CdNa2Se2O6 (R-3m) by MACE-MPA-0 (machine-learned potential) (remark: without LO-TO splitting) -> top optical phonon 782 cm⁻¹
V4MgCoO8 (F-43m), at the lattice parameters of CoMgCr4O8 by PBEsol -> net moment 0.49 μB per atom
Co16Ti6SiAs6 (Fm-3m) by PBE -> net moment 0.00 μB per atom
ZrSi4C5 (I-4) by PBEsol -> static permittivity 15.3
B1 scandium monoarsenide by PBE -> bulk modulus 86 GPa
SnMnCaO4 (Imma), under uniaxial strain of +3% in the [100] direction by MACE-MPA-0 (machine-learned potential) -> volume 14.4 Å³ per atom
Ti3SiO8 (P2/m), (001) biaxial strain, ε = -2.4% by rigid-ion Morse (force field) -> volume 9.6 Å³ per atom
TaSe2, sheet by PET-OMAD-S (machine-learned potential) -> mean in-plane Young's modulus of the sheet 70.24 N/m